First-principles data

At the ωB97M-V//PBE0-D3(BJ) level, the gas-phase reaction SeMe(SiH3) → SeMe + SiH3 shows a bond dissociation enthalpy at 298 K of 304.4 kJ/mol, a Gibbs energy of reaction at 298 K and 1 bar of 261 kJ/mol, a Gibbs energy of reaction at 500 K and 1 bar of 231 kJ/mol and a Gibbs energy of reaction at 700 K and 1 bar of 201 kJ/mol.
At the PBE0-D3(BJ) level, the gas-phase reaction Ta(NtBu)(NMe2)3 → Ta(NtBu)(NMe2)2 + NMe2 (remark: not checked against measurements) shows a bond dissociation enthalpy at 298 K of 369.6 kJ/mol and a reaction entropy at 298 K and 1 bar of 214 J/(mol K).
According to r²SCAN-D4//PBE0-D3(BJ), the gas-phase reaction TaCl4(OH) → TaCl4 + OH (remark: not checked against measurements) has a bond dissociation enthalpy at 298 K of 423.4 kJ/mol.
According to r²SCAN-D4//PBE0-D3(BJ), the gas-phase reaction SiH3(hfac) → SiH3 + hfac (hfac: hexafluoroacetylacetonato) (remark: not checked against measurements) has a bond dissociation enthalpy at 298 K of 378.2 kJ/mol.
At the ωB97M-V//PBE0-D3(BJ) level, the gas-phase reaction TiF4(thf) → TiF4 + THF (thf: tetrahydrofuran) (remark: not checked against measurements) shows a bond dissociation enthalpy at 298 K of 68.9 kJ/mol, a Gibbs energy of reaction at 298 K and 1 bar of 23 kJ/mol, a Gibbs energy of reaction at 500 K and 1 bar of -10 kJ/mol and a Gibbs energy of reaction at 700 K and 1 bar of -42 kJ/mol.
According to PBE0-D3(BJ), the gas-phase reaction TiMe4 → TiMe3 + Me has a bond dissociation enthalpy at 298 K of 255.0 kJ/mol and a reaction entropy at 298 K and 1 bar of 163 J/(mol K).
According to ωB97M(2)//PBE0-D3(BJ), the gas-phase reaction SnCl3(SMe) → SnCl3 + SMe (remark: not checked against measurements) has a bond dissociation enthalpy at 298 K of 273.4 kJ/mol.
At the r²SCAN-D4//PBE0-D3(BJ) level, the gas-phase reaction Sc(tBu)3 → Sc(tBu)2 + tBu (remark: not checked against measurements) shows a bond dissociation enthalpy at 298 K of 235.1 kJ/mol.
At the ωB97M(2)//PBE0-D3(BJ) level, the gas-phase reaction BMe2(acac) → BMe(acac) + Me (acac: acetylacetonato) (remark: not checked against measurements) shows a bond dissociation enthalpy at 298 K of 236.3 kJ/mol.
At the CCSD(T)//PBE0-D3(BJ) level, the gas-phase reaction Nb(NtBu)F3 → Nb(NtBu)F2 + F (remark: not checked against measurements) shows a bond dissociation enthalpy at 298 K of 593.5 kJ/mol.
According to r²SCAN-D4//PBE0-D3(BJ), the gas-phase reaction InCl2(iPr-amd) → InCl2 + iPr-amd (iPr-amd: N,N'-diisopropylacetamidinato) (remark: not checked against measurements) has a bond dissociation enthalpy at 298 K of 329.6 kJ/mol.
At the ωB97M(2)//PBE0-D3(BJ) level, the gas-phase reaction BH2(NEt2) → BH(NEt2) + H (remark: not checked against measurements) shows a bond dissociation enthalpy at 298 K of 445.7 kJ/mol.
According to CCSD(T)//PBE0-D3(BJ), the gas-phase reaction Ti(iPr)(NMe2)3 → Ti(NMe2)3 + iPr has a bond dissociation enthalpy at 298 K of 252.8 kJ/mol.
At the ωB97M(2)//PBE0-D3(BJ) level, the gas-phase reaction ZnMe(dmp) → ZnMe + dmp (dmp: 3-dimethylaminopropyl) (remark: not checked against measurements) shows a bond dissociation enthalpy at 298 K of 337.2 kJ/mol.
At the ωB97M-V//PBE0-D3(BJ) level, the gas-phase reaction LaCl3(OMe2) → LaCl3 + Me2O (remark: not checked against measurements) shows a bond dissociation enthalpy at 298 K of 113.8 kJ/mol, a Gibbs energy of reaction at 298 K and 1 bar of 71 kJ/mol, a Gibbs energy of reaction at 500 K and 1 bar of 39 kJ/mol and a Gibbs energy of reaction at 700 K and 1 bar of 7 kJ/mol.
At the ωB97M(2)//PBE0-D3(BJ) level, the gas-phase reaction AsH2Me → AsH2 + Me shows a bond dissociation enthalpy at 298 K of 269.5 kJ/mol.
According to ωB97M(2)//PBE0-D3(BJ), the gas-phase reaction BCl2(acac) → BCl(acac) + Cl (acac: acetylacetonato) (remark: not checked against measurements) has a bond dissociation enthalpy at 298 K of 330.5 kJ/mol.
According to r²SCAN-D4//PBE0-D3(BJ), the gas-phase reaction SiCl2(CO) → SiCl2 + CO (remark: not checked against measurements) has a bond dissociation enthalpy at 298 K of 25.0 kJ/mol.
At the ωB97M-V//PBE0-D3(BJ) level, the gas-phase reaction SiMeF3 → SiMeF2 + F shows a bond dissociation enthalpy at 298 K of 686.5 kJ/mol, a Gibbs energy of reaction at 298 K and 1 bar of 640 kJ/mol, a Gibbs energy of reaction at 500 K and 1 bar of 609 kJ/mol and a Gibbs energy of reaction at 700 K and 1 bar of 577 kJ/mol.
According to PBE0-D3(BJ), the gas-phase reaction RuCp(SiH3)(CO)2 → Ru(SiH3)(CO)2 + Cp (remark: not checked against measurements) has a bond dissociation enthalpy at 298 K of 448.1 kJ/mol and a reaction entropy at 298 K and 1 bar of 225 J/(mol K).
According to r²SCAN-D4//PBE0-D3(BJ), the gas-phase reaction SiH3I → SiH3 + I has a bond dissociation enthalpy at 298 K of 293.3 kJ/mol.
At the r²SCAN-D4//PBE0-D3(BJ) level, the gas-phase reaction BF3(AsH3) → BF3 + AsH3 (remark: this method missed its lab check; a ligand is only loosely held) shows a bond dissociation enthalpy at 298 K of 7.4 kJ/mol.
According to ωB97M-V//PBE0-D3(BJ), the gas-phase reaction SbH2(tBu) → SbH2 + tBu has a bond dissociation enthalpy at 298 K of 202.0 kJ/mol, a Gibbs energy of reaction at 298 K and 1 bar of 148 kJ/mol, a Gibbs energy of reaction at 500 K and 1 bar of 112 kJ/mol and a Gibbs energy of reaction at 700 K and 1 bar of 77 kJ/mol.
At the ωB97M-V//PBE0-D3(BJ) level, the gas-phase reaction Zr(OMe)4(OH2) → Zr(OMe)4 + H2O (remark: not checked against measurements) shows a bond dissociation enthalpy at 298 K of 41.1 kJ/mol, a Gibbs energy of reaction at 298 K and 1 bar of 2 kJ/mol, a Gibbs energy of reaction at 500 K and 1 bar of -23 kJ/mol and a Gibbs energy of reaction at 700 K and 1 bar of -47 kJ/mol.
According to ωB97M(2)//PBE0-D3(BJ), the gas-phase reaction NbPhF4 → NbF4 + Ph (remark: not checked against measurements) has a bond dissociation enthalpy at 298 K of 283.6 kJ/mol.
At the ωB97M-V//PBE0-D3(BJ) level, the gas-phase reaction Ir(dmae)3 → Ir(dmae)2 + dmae (dmae: 2-dimethylaminoethoxo) (remark: not checked against measurements; the functionals disagree widely) shows a bond dissociation enthalpy at 298 K of 229.0 kJ/mol, a Gibbs energy of reaction at 298 K and 1 bar of 150 kJ/mol, a Gibbs energy of reaction at 500 K and 1 bar of 99 kJ/mol and a Gibbs energy of reaction at 700 K and 1 bar of 48 kJ/mol.
At the PBE0-D3(BJ) level, the gas-phase reaction AlH3(NHMe2) → AlH3 + HNMe2 (remark: this method missed its lab check) shows a bond dissociation enthalpy at 298 K of 136.6 kJ/mol and a reaction entropy at 298 K and 1 bar of 145 J/(mol K).
At the ωB97M-V//PBE0-D3(BJ) level, the gas-phase reaction Sb(tBu)3 → Sb(tBu)2 + tBu shows a bond dissociation enthalpy at 298 K of 196.4 kJ/mol, a Gibbs energy of reaction at 298 K and 1 bar of 129 kJ/mol, a Gibbs energy of reaction at 500 K and 1 bar of 85 kJ/mol and a Gibbs energy of reaction at 700 K and 1 bar of 41 kJ/mol.
At the ωB97M-V//PBE0-D3(BJ) level, the gas-phase reaction Zn(thd)2 → Zn(thd) + thd (thd: 2,2,6,6-tetramethyl-3,5-heptanedionato) (remark: not checked against measurements) shows a bond dissociation enthalpy at 298 K of 426.0 kJ/mol, a Gibbs energy of reaction at 298 K and 1 bar of 355 kJ/mol, a Gibbs energy of reaction at 500 K and 1 bar of 305 kJ/mol and a Gibbs energy of reaction at 700 K and 1 bar of 255 kJ/mol.
At the ωB97M-V//PBE0-D3(BJ) level, the gas-phase reaction HfCl3(OiPr) → HfCl3 + OiPr (remark: not checked against measurements) shows a bond dissociation enthalpy at 298 K of 518.8 kJ/mol, a Gibbs energy of reaction at 298 K and 1 bar of 470 kJ/mol, a Gibbs energy of reaction at 500 K and 1 bar of 435 kJ/mol and a Gibbs energy of reaction at 700 K and 1 bar of 400 kJ/mol.
According to CCSD(T)//PBE0-D3(BJ), the gas-phase reaction HfI2 → HfI + I (remark: not checked against measurements; spin-orbit coupling is treated only roughly) has a bond dissociation enthalpy at 298 K of 378.1 kJ/mol.
According to PBE0-D3(BJ), the gas-phase reaction B(GeH3)Cl2 → BCl2 + GeH3 (remark: not checked against measurements) has a bond dissociation enthalpy at 298 K of 327.0 kJ/mol and a reaction entropy at 298 K and 1 bar of 149 J/(mol K).